Simulation summary

Task: estimate the LAK on r2SCAN geometries result for an H atom (neighbours Zn at 1.74 Å (which has 4 O), In at 1.98 Å (5 O), Zn at 2.10 Å (4 O); nearest O at 2.43 and 2.51 Å) at interstitial H (charge -1; as H on metal; nearest metals Zn at 1.7 Å, In at 2.0 Å, Zn at 2.1 Å, Ga at 2.7 Å and Ga at 3.4 Å) in amorphous InGaZnO4 quenched at 270 K/ps (remark: such values missed their lab check, which had only other elements; a learned potential made the glass; usually not the lowest form at this charge; the sign means little, as η is near 1).
Answer: ²H NMR quadrupolar coupling parameter C_Q -0.035 MHz and quadrupolar asymmetry 0.95